Calculated properties

Q: What does MACE-MPA-0+D3(BJ) (machine-learned potential) give for rhombohedral In2AlGaO6 (No. 146)?
A: The cell volume per atom is 11 Å³/atom.

Q: What does PBE+D2 give for the (11-20) surface of Sc2In (P63/mmc) (7.6 Å film) (remark: doubtful: it includes the strain energy of another functional's geometry)?
A: The surface energy per unit area is 1.5 J/m^2.

Task: estimate the PBE result for a thin (10-10)-oriented layer of NbN (niobium nitride) (approximately 8 Å thick, with Ta on the outermost Nb sites).
Answer: average nearest-neighbour interatomic distance 2.148 Å, z_max − z_min of the atomic positions 6.442 Å and distance from a substituted site to the nearest host atom in the film 2.114 Å

Q: What does MACE-MPA-0 (machine-learned potential) give for the trigonal Cu2GaAlO4 (10-10) surface (No. 164) (slab thickness = 10.1 Å)?
A: The surface energy per unit area is 0.8 J/m^2.

Q: What does Stillinger-Weber (force field) give for monoclinic CdZn5Te3Se3 (No. 8)?
A: The cell volume per atom is 26 Å³/atom.

Q: What does PBEsol give for monoclinic YGaAlN3 (No. 4)?
A: The lattice parameter a is 5.808 Å, the lattice parameter b is 5.163 Å, the lattice constant c is 5.858 Å, the volumetric mass density is 4.952 g/cc, the average nearest-neighbour interatomic distance is 1.956 Å and the conventional unit-cell parameter β is 119.7 °.

Q: What does PBE give for As substituting for Se (site 1 of 2) in Ge4SSe2Te (R3m) (1 in 8)?
A: The lattice parameter a is 3.968 Å, the lattice constant c is 41.43 Å, the average distance from the impurity site to the 3 nearest atoms is 2.621 Å and the relative change in volume per atom is -1.452 %.

Task: estimate the SevenNet-l3i5 (machine-learned potential) result for orthorhombic WMoGeSi3 (No. 38).
Answer: E_f -0.3 eV per atom

Task: estimate the r2SCAN result for monoclinic Ag9In2Sn (No. 10).
Answer: N(E) within ~0.4 eV of EF 0.281 states/eV per atom

Task: estimate the LDA result for neutral interstitial H in alpha-aluminum fluoride (No. 167) (32 atoms/cell).
Answer: total spin moment per cell 1 μB and max. atomic spin moment ms 0.251 μB

Task: estimate the PBEsol result for tetragonal PtCuAl4 (No. 123).
Answer: second-order elastic constant C33 176.8 GPa, second-order elastic constant C44 47.34 GPa, VRH Poisson's ratio 0.330, longitudinal acoustic velocity (polycrystalline average) 5.379 km s⁻¹, shear sound speed (polycrystalline) 2.709 km s⁻¹ and Debye temperature ΘD from the average sound velocity 355.7 K

Task: estimate the rev-vdW-DF2 result for an isolated sheet of monoclinic PdTaNbS6 (No. 8) (thickness 1 layer).
Answer: E_f -0.9 eV per atom